Computed values

Within r²SCAN, the (01-12) surface of Lu8Y7GaO24 (P-3m1) is found to have a surface energy per unit area of 1.83 J/m2.